First-principles data

α-cristobalite SiO2(101) slab with single (Q3) silanols at a coverage of 4.9 nm⁻², O atom (in C4H9AlO; bonded to C and Al; accepting an H bond from O) of the adsorbed product of the step O-AlMe(OiPr)* + H → O-AlMe(OCMe2)* + H2 (earlier: AlMe2(OiPr) monomer binds at O-H and loses Me as CH4), at a coverage of 0.61/nm² | HSE06 ΔSCF on r2SCAN+rVV10 geometries (remark: its lab check passed, but had no case like this; the product may have lower forms) | O 1s core-electron binding energy (CEBE) from the adsorbate-free substrate's vacuum level on a scale anchored to one measured line: 537.04 eV | oxygen 1s core-electron binding energy shift (ΔCEBE) from the same level in the substrate: -0.91 eV
hydroxylated monoclinic HfO2(001), with 7.6 bridging OH per nm², surface O atom (bonded to 2 Hf, and to Hf of the adsorbate; 0.1 Å below the adsorbate-free surface's top heavy atom; O-Hf 2.05 to 2.15 Å, O-adsorbate Hf 2.03 Å; one of 2 alike) beside the adsorbed product of the step O-H* + O-Hf(NEtMe)3* → (O)2Hf(NEtMe)2* + HNEtMe (earlier: Hf(NEtMe)4 binds at O-H and loses NEtMe as HNEtMe), coverage 0.95 per nm² | HSE06 ΔSCF on r2SCAN+rVV10 geometries (remark: its lab check passed, but had no case like this; the product may have lower forms) | O 1s core-electron binding energy (CEBE) from the adsorbate-free substrate's vacuum level on a scale anchored to one measured line: 535.07 eV | oxygen 1s core-electron binding energy shift (ΔCEBE) from the same level in the substrate: -0.24 eV
OH-terminated amorphous Al2O3 (7.2 OH nm⁻²), O atom (bonded to H and C; donating an H bond to O) of intact adsorbed EtCOOH, at a coverage of 0.90/nm² | PBEsol ΔSCF on r2SCAN+rVV10 geometries (remark: one small patch, and a learned potential made the glass; the surface is metastable, as it has a lower form) | O 1s core-electron binding energy (CEBE) from the adsorbate-free substrate's vacuum level on a scale anchored to one measured line: 538.98 eV | oxygen 1s core-electron binding energy shift (ΔCEBE) from the same level in the substrate: 2.94 eV